First-principles data

crystal  space group  method  result
SrAu2GeSe2S2  C2  DFT-HSE06  electronic permittivity 6.31; refractive index 2.51; birefringence 0.321; reflectance below the gap 0.185; electronic polarisability 30.7 Å³ per formula unit
CaCoP2O7  P-1  r2SCAN+U and HSE06  electronic permittivity 2.86; ionic permittivity 5.87; refractive index 1.69; birefringence 0.017; reflectance below the gap 0.066; electronic polarisability 11.5 Å³ per formula unit